According to PBEsol, tetragonal lithium indate (I4<sub>1</sub>/amd) ((001) plane strained biaxially by +3.6%) has a strain normal to the (001) plane of -4.562 %. According to PBEsol, tetragonal ordered Ga<sub>0.5</sub>Al<sub>0.5</sub>N (P4/mmm) ((001) plane strained biaxially by -1.6%) has a strain normal to the (001) plane of 1.470 %. At the PBEsol level, tetragonal ordered Hf<sub>0.5</sub>Ti<sub>0.5</sub>O<sub>2</sub> (I-4m2) ((001) plane strained biaxially by +2.4%) shows a strain normal to the (001) plane of -2.952 %. According to rev-vdW-DF2, tetragonal CuO<sub>4</sub>Sn<sub>3</sub> (P4mm) ((001) plane strained biaxially by -1%) has a strain normal to the (001) plane of 1.165 %. According to PBE, tetragonal LaNbSe<sub>4</sub> (I4<sub>1</sub>/a) ((001) plane strained biaxially by -2%) has a strain normal to the (001) plane of 2.571 %. According to PBEsol, Cu2CdSiSe4 (I-4) (+1.2% biaxial strain in the (001) plane) has a strain normal to the (001) plane of -1.595 %. At the PBEsol level, tetragonal Au<sub>2</sub>KNaO<sub>2</sub>Rb<sub>4</sub> (P4/mmm) ((001) plane strained biaxially by -1.5%) shows a strain normal to the (001) plane of 0.592 %. At the PBEsol level, T-phase silver metaniobate ((001) plane strained biaxially by +1%) shows a strain normal to the (001) plane of -0.435 %. At the PBEsol level, tetragonal Fe<sub>2</sub>MnNi<sub>3</sub> (P4/mmm) ((001) plane strained biaxially by -1%) shows a strain normal to the (001) plane of 0.967 %. At the PBE level, tetragonal lanthanum oxide chloride (P4/nmm) ((001) plane strained biaxially by +3%) shows a strain normal to the (001) plane of -3.458 %. According to PBE, tetragonal potassium hexabromostannate(IV) ((001) plane strained biaxially by -1.2%) has a strain normal to the (001) plane of 1.130 %. At the r2SCAN level, C16 RhZr<sub>2</sub> ((001) plane strained biaxially by -2.25%) shows a strain normal to the (001) plane of 2.461 %.